| formula | symmetry | case | functional | remark | result |
|---|---|---|---|---|---|
| alpha-quartz SiO2 | P3221 | As on Si's site next to Ge on Si's site, charge 0, spin 1/2, about C1 symmetry, nucleus: As with 4 O at 1.73 to 1.86 Å, part of the defect and with the most spin | HSE06 hybrid DFT | this charge is never the stable one; the isotropic part lacks core polarization; in a test radical the isotropic part was over 25% off the all-electron value | principal HFCC A(⁷⁵As), smallest in magnitude 3792 MHz; principal HFCC A(⁷⁵As), intermediate in magnitude 3849 MHz; ⁷⁵As A-tensor principal value A$_3$ (ordered by increasing magnitude) 4061 MHz |
| Zn-O bond cleavage in Zn(OH)(H$_2$O)$_2$-OGa(OH)$_2$(H$_2$O) (a cluster model for In, Ga, Zn or Sn oxides such as IGZO or ITO) by HF$_2$⁻ in aqueous solution | - | 3 additional explicit water molecules, 1 M etchant, alternative to the lowest pathway found, incoming group binds to the metal first | PBE0-D3(BJ)/SMD//B3LYP-D4 | this method missed its lab check; the metal has fewer neighbors than in many solids, so may react far more easily than its film; the metal may hold too few waters; ωB97M-V's barriers on metals are below measured ones; forms with a further bridge, which can be much lower, were left out | effective activation Gibbs energy at 25 °C (maximum rise above the lowest preceding minimum, reactants included) 32.6 kJ/mol |